Pb(AsF6)F (C2/m, #12) by r2SCAN+rVV10 -> share of Pb s in the valence edge 29 %
Mg3Fe2H14 (P-4, #81) by r2SCAN -> formation energy -0.16 eV per atom
TlGaO2 (R32, #155) by DD-r2SCANH with spin-orbit coupling -> calculated band gap 3.88 eV
LuAuO2 (P63/mmc) by DD-r2SCANH with spin-orbit coupling -> excess of the least direct gap over the band gap by DD-r2SCANH 0.00 eV